Na<sub>2</sub>CdBr<sub>4</sub> (Cmmm, orthorhombic), uniaxial ε_[001] = -2.25%, ε<sub>⊥</sub> = 0 | LDA | E(ε) − E(0): 2.161 meV per atom | longitudinal stress in uniaxial tension (+) or compression (−): -1.090 GPa
NiTaNb<sub>2</sub>W<sub>4</sub> (C2/m, monoclinic) | PET-OMAD-S (machine-learned potential) | cell volume per atom: 15.8 Å³/atom